Calculated properties

PBEsol on rescaled r2SCAN geometries run on WC (space group #187), freestanding 0.71-nm-thick (0001)-oriented thin film, 5 atomic layers, both faces W-terminated, with 6.8 F atoms/nm² adsorbed in an ordered layer on the top face (remark: not checked against measurements) finished: surface binding energy per adsorbed F atom with respect to ½ F2 (negative if favourable, not ZPE-corrected) = -3.78 eV
r2SCAN run on CoSi (space group #198), freestanding 1.75-nm-thick (100)-oriented thin film, 32 atomic layers, both faces Co/Si-terminated and cut 0.87 Å above the next Co/Si layer, with 5.2 F atoms/nm² adsorbed in an ordered layer on the top face (remark: not checked against measurements; magnetic here, unlike the bulk, perhaps spuriously) finished: surface binding energy per adsorbed F atom with respect to ½ F2 (negative if favourable, not ZPE-corrected) = -3.91 eV
PBEsol on rescaled r2SCAN geometries run on Ru (space group #194), freestanding 0.68-nm-thick (11-20)-oriented thin film, 5 atomic layers, with 5 F atoms/nm² adsorbed in an ordered layer on the top face (remark: not checked against measurements) finished: surface binding energy per adsorbed F atom with respect to ½ F2 (negative if favourable, not ZPE-corrected) = -3.51 eV